Within r2SCAN+rVV10, P6₃/mmc Re(10-10) grown on Fm-3m SrS(100), coincidence cell 2 is found to have a minimum interfacial distance of 2.44 angstrom and an interfacial dipole of 2.42 eV.

Fm-3m Cu(110) grown on Pn-3m Cu₂O(110) was studied in r2SCAN+rVV10, where its minimum interfacial distance equals 2.04 angstrom and its interfacial dipole equals 0.560 eV.

Within r2SCAN+rVV10, Fm-3m Al(100) grown on I4/mmm Sr₂ZnN₂(001) is found to have a minimum interfacial distance of 1.80 angstrom and an interfacial dipole of 2.59 eV.

P6₃/mmc Ti₂GaN(0001) grown on P-3m1 ZrS₂(0001) was studied in r2SCAN+rVV10, where its minimum interfacial distance equals 2.31 angstrom and its interfacial dipole equals -0.468 eV.